α-LiIO3: theory against experiment

Static dielectric constant. Calculations give 8.893 with PBEsol, 7.33 with r2SCANh, 7.35 with B3LYP, 8.286 with PBE, 7.32 with HSE06, 7.78 with r2SCAN+rVV10, 7.7 with revPBE, 7.71 with r2SCAN+D4, 7.58 with r2SCAN, 8.79 with PBE+D3, 9.7 with LDA, 7.31 with PBE0, 8.74 with revPBE+D3 and 7.43 with RPBE. Experiment gives 6.6 (for longitudinal-wave transducer element).

Highest zone-center phonon (calculated without LO-TO splitting). Calculations give 767.7 cm⁻¹ with PBE, 777.3 cm⁻¹ with PBEsol, 729.2 cm⁻¹ with PET-OMAD-S+D3(BJ) (machine-learned potential), 730.7 cm⁻¹ with PET-OMAD-S (machine-learned potential) and 815.7 cm⁻¹ with r2SCAN. Measurements give 848 cm⁻¹ (single crystal, E1 polar mode, Raman).

Longitudinal speed of sound. Calculations give 3.88 km/s with r2SCAN, 4.065 km/s with PET-OMAD-S (machine-learned potential) and 4.002 km/s with PBEsol. Experiment gives 3.735 km/s (hexagonal, 293 K, Hill average from single-crystal elastic constants, ultrasonic pulse) and 3.864 km/s (hexagonal, 298 K, Hill average of measured adiabatic single-crystal elastic constants).

Debye temperature. Calculations give 354.6 K with PET-OMAD-S (machine-learned potential), 319 K with r2SCAN and 337.8 K with PBEsol. Experiment gives 311.2 K (hexagonal, 298 K, from elastic constants, Hill average of single-crystal elastic constants).

C33. Calculations give 59.2 GPa with PET-OMAD-S (machine-learned potential), 58.91 GPa with PBEsol and 56.4 GPa with r2SCAN. Experiment gives 57 GPa (α, hexagonal, single crystal, 293 K, ultrasonic) and 55.9 GPa (α, single crystal).

Poisson's ratio. Calculations give 0.19 with PET-OMAD-S (machine-learned potential), 0.23 with r2SCAN and 0.214 with PBEsol. In the lab it is 0.23 and 0.232 (hexagonal, 293 K, Hill average from single-crystal elastic constants, ultrasonic pulse).